DFT results

| formula | system | method | remark | result |
|---|---|---|---|---|
| P on Si's site near the interface of SiO2 on Si(001) (model 3) | d = 1.5 Å from interface 2 into a-SiO₂, local coordination 4 × O | HSE06 | one site in one model | net spin moment of the cell at charge 0 1 μ_B; shortest bond distance from the P atom, to a neighbouring O, charge state 0 1.607 Å; Q(P) from IAO analysis, charge state 0 1.35 e; Hirshfeld spin on the main spin-bearing atom, Si, q = 0 0.48 μ_B |
| HfO₂(1̄11) (monoclinic, hydroxylated, 2.3 terminal OH nm⁻² + 2.3 bridging OH nm⁻²) | surface O atom (bonded to 3 Hf, and to Ta of the adsorbate; 1.3 Å below the adsorbate-free surface's top heavy atom) beside the adsorbed product of the step O-Ta(NtBu)(NEt2)2* + H2O → O-Ta(NtBu)(NEt2)(OH)* + HNEt2 (earlier: Ta(NtBu)(NEt2)3 binds at O-H and loses NEt2 as HNEt2), θ = 0.76 nm⁻² | r2SCAN ΔSCF on r2SCAN+rVV10 geometries | its lab check passed, but had no case like this; the product may have lower forms | BE(O 1s) relative to E_vac of the surface prior to adsorption (single-line experimental calibration) 535.48 eV; O 1s chemical shift referenced to the substrate's own O 1s line 0.27 eV; O 1s initial-state shift vs. the substrate line 0.27 eV; O 1s XPS shift due to final-state effects, measured from the substrate's own peak 0.00 eV |
| AlN (aluminium nitride) | Li_Al-C_N complex, charge 0, spin 1/2, about Cs symmetry, nucleus: N with 4 Al at 1.86 to 1.88 Å, 2.79 Å from the atom with the most spin, mean of 2 alike | r2SCAN on HSE06 geometries | this charge is never the stable one; in a test radical the isotropic part was over 25% off the all-electron value | isotropic hyperfine parameter A_iso of ¹⁴N 2.86 MHz; ¹⁴N dipolar HFCC A_dip (A∥ = A_iso + 2A_dip) 1.71 MHz |
| surface reaction (CH₃)₃CNH₂_ads → CH₃C(CH₂)(CH₃)NH₂_ads + H_ads on Ru(0001) with 4.9 × 10¹⁴ cm⁻² of preadsorbed C₂H₅ | slab area 1.02 × 10⁻¹⁴ cm² per cell | optB88-vdW//rev-vdW-DF2 | the same calculation in rev-vdW-DF2 missed its lab check on clean surfaces' barriers; the layer rearranges into a higher form than its reference, and a lower one may exist; the layer has a lower arrangement that the search missed; the search may have missed a lower arrangement of the layer | activation barrier relative to the adsorbed reactant 0.87 eV |
| gas-phase oxidative addition Ir(acac)(cod) + N2H4 → Ir(acac)(NH2)2(cod) | acac: acetylacetonate, cod: 1,5-cyclooctadiene | PW6B95-D3(BJ)//ωB97X-D3(BJ) | the same calculation in ωB97M-V missed its lab check on transition metals' reaction enthalpies | H(products) − H(reactants) at 298 K -25.1 kJ/mol |
| H-passivated Si(001)-2×1 | band of the bend of SiH bonded to two Si and Sn (the higher in wavenumber of 2 such; one mode per cell) at the reacting site after the step H* + H* → H2(g) (at neighbouring atoms of two dimers in one row (Si-H and Sn-H)), computational cell 2.4 nm² in area | PBEsol | not checked against measurements; the product may have lower forms; rough, from few k-points | per-cell infrared absorption intensity summed over x and y in the surface plane 380 km/mol |
| a-SiO₂ with 4.1 surface OH sites per nm² | band of the O-H stretch of hydrogen-bonded OH bonded to Si (the lower in wavenumber of 2 such; one mode per cell) at the reacting site before the step O-H* + O-Si(nPr)Cl2* → (O)2Si(nPr)Cl* + HCl (earlier: Si(nPr)Cl3 binds at O-H and loses Cl as HCl), computational cell 1.5 nm² in area | PBEsol | not checked against measurements; one small patch, and a learned potential made the glass | infrared intensity per cell for polarization perpendicular to the surface 0.2 km/mol |
| monoclinic zirconium oxide | Ta_Zr-Cl_O complex, lowest-energy configuration for each charge state | HSE06 | the supercell may bias an open shell's anisotropy; not checked against measurements | strain derivative of the formation energy in charge state 0 under tensile biaxial strain in the (001) plane -203 meV/%; strain derivative of the defect formation energy under uniaxial tension along [100], charge state 0 -22 meV/% |
| bare wurtzite ZnO(10-10) | ordered monolayer of the carboxylic acid C7HF5O2 (R-COOH → RCOO* + H*, R = pentafluorophenyl, H* on a surface anion), 2.98 molecules per nm², 1 per cell | rev-vdW-DF2 | this kind of calculation missed its lab check | film thickness from the topmost atom of the uncoated substrate to the topmost atom of the monolayer, ignoring hydrogen 6.4 Å |
| a-In–Ga–Zn–O with cation ratio In:Ga:Zn = 2:1:2 | O atom (bonded to 1 In, 1 Ga and 1 Zn; 2.78 Å from the defect) at an O vacancy holding two H (charge 0; as two H on metals; the missing O was bonded to 2 In and 1 Zn; nearest metals Zn at 2.0 Å, In at 2.1 Å, Zn at 2.9 Å, In at 3.1 Å and Zn at 3.4 Å) | HSE06 on r2SCAN geometries | such values missed their lab check; a learned potential made the glass; includes a lasting rearrangement of the glass | C_Q (e²qQ/h) of ¹⁷O 4.41 MHz |
| Al(iPr-amd)(C2H5)2 adsorbed on Al/Cu-terminated θ-CuAl2(101) | iPr-amd: N,N'-diisopropylacetamidinate | rev-vdW-DF2 | this method missed its lab check | E_ads (negative if bound) -1.07 eV; ΔE_form (ref. Al(s), CH₄(g), NH₃(g), H₂(g)) 7.14 eV |
| Ir(111) surface with a 1/4 ML (2×2) oxygen overlayer in fcc hollow sites | C atom (in C4CrO4; bonded to O and Cr, and to 2 Ir of the surface) of reacted Cr(CO)6 (split into C4CrO4 (on Ir), CO2 (with O from the slab, with no bond to the surface) and CO (on Ir)), θ = 0.98 nm⁻² | RPBE ΔSCF on r2SCAN+rVV10 geometries | its lab check passed, but had no case like this; other products may be lower | C 1s core-level binding energy relative to EF (calibrated against one experimental peak) 285.59 eV |